DFT results

Within HSEsol, MoW4Nb (010) (space group Amm2, no. 38) (9.5 Å thick) is found to have a calculated energy band gap of 0.00 eV. Within r2SCAN meta-GGA, VZr2Hf2N5 (100) (space group C2/m, no. 12) (13.7 Å thick) is found to have a work function of 4.00 eV. Within GAM, In4CuAg3Te8 (space group P-4, no. 81) is found to have a calculated maximum gap around the Fermi energy of 0.321 eV and a calculated energy gap between occupied and unoccupied states of 0.321 eV. Within DFT (PBEsol), a neutral Na-on-Li antisite in NaLiBa2H6 (space group P4/mmm) (40-atom cell, from the pure elements) is found to have a formation energy E_f of 0.97 eV. Within r2SCAN meta-GGA, Cd4BeS5 (space group I-4, no. 82) is found to have a compression modulus of 67 GPa. B2 TlSm (110) (11.0 Å thick) was studied in DFT (PBEsol) (remark: doubtful: the cells may differ in a second way, such as a distortion that only some of them made, so their differences needn't come from the stated change), where its surface energy equals 0.70 J/m². A film, in (10-10) orientation, of GaZnNi4Hf2 (ca. 10 Å thick, outermost nickel exchanged for platinum) was studied in HSE06 hybrid DFT, where its calculated energy band gap equals 0.00 eV. Sn2Pb2S3Te (space group Amm2, no. 38) was studied in rVV10, where its calculated energy band gap equals 0.29 eV. ordered Hg0.75Zn0.25Se (space group I-42m, no. 121) was studied in DFT-LDA, where its ΔE_f equals -0.30 eV atom⁻¹. Within DFT (PBEsol), IrPb (space group Cmcm) is found to have a mean density of states in a window of roughly ±0.4 eV centred on E_F of 0.592 states/eV per atom. Within N12, an In_Ga^0 center in GaIn3N2As2 (space group Cm, no. 8) (48-atom cell, chemical potentials of the pure elements) (remark: doubtful: it includes the strain energy of another functional's geometry) is found to have a formation energy E_f of 0.68 eV. A V_P^0 center (site 4 of 4) in Al7GaP4As4 (space group P1, no. 1) (32-atom cell, chemical potentials of the pure elements) was studied in DFT-LDA (remark: doubtful: it includes the strain energy of another functional's geometry), where its formation energy E_f equals 3.76 eV. Al2Ga3Y (11-20) (space group P-3m1, no. 164) (9.0 Å thick) was studied in r2SCAN meta-GGA, where its work function equals 3.92 eV. Within SevenNet-0 (machine-learned potential), MnCrVTi (space group P4mm, no. 99) is found to have a ΔE_f of -0.20 eV atom⁻¹. Within r²SCAN+SOC, a Se_Te center (site 3 of 3) in Sc5SiTe5 (space group P-1, no. 2) (1/15 substitution) is found to have a mean density of states in a window of roughly ±0.4 eV centred on E_F of 0.303 states/eV per atom. Cu4Sr3BaO8 (space group Cm, no. 8) was studied in MACE-MPA-0 (machine-learned potential), where its transverse elastic wave velocity in the polycrystal equals 2.676 km s⁻¹ and its θ_D^el equals 358.0 K. Within MACE-MPA-0 (machine-learned potential), post-perovskite IrCaO3 (110) (6.0 Å thick) is found to have a surface energy of 1.36 J/m². Within HSE06 hybrid DFT, the (110) surface of ZrPd2In (space group Fm-3m) (4.6 Å film) is found to have a work function of 4.10 eV. Al4Cu5Co (space group C2/m, no. 12) was studied in DFT (PBEsol), where its mean density of states in a window of roughly ±0.2 eV centred on E_F equals 0.500 states/eV per atom, its spin polarization near the Fermi level equals -22.53 %, its G_Hill equals 65.97 GPa, its E_VRH equals 169.9 GPa, its maximum local spin moment equals 0.592 μB and its Poisson's ratio from the Hill-averaged bulk and shear moduli equals 0.288. Within PET-MAD-S 1.6+D3(BJ) (machine-learned potential), a Ca_Mg center in SnIn2MgAs4 (space group I-42m, no. 121) (1/4 substitution) is found to have a substitution energy E_sub of -0.34 eV. Within BLYP, Hf4SiP (101) (space group P4/mcc, no. 124) (4.0 Å thick) (remark: doubtful: it includes the strain energy of another functional's geometry) is found to have a surface energy of 1.51 J/m². ordered Zr0.4Ti0.6N (010) (space group Immm, no. 71) (6.6 Å thick) was studied in r2SCAN meta-GGA, where its surface energy equals 1.48 J/m². A V_Cl^0 center (site 1 of 2) in IrCs2FCl5 (space group I4mm, no. 107) (cell size N_atoms = 36) was studied in vdW-DF-cx, where its mean density of states in a window of roughly ±0.4 eV centred on E_F equals 0.698 states/eV per atom, its spin polarization near the Fermi level equals -25.68 %, its net μ_spin per cell equals 2.974 μB and its maximum local spin moment equals 0.549 μB. Within LAK, Al3PtRhRu (space group Amm2, no. 38) is found to have a mean density of states in a window of roughly ±0.4 eV centred on E_F of 0.202 states/eV per atom.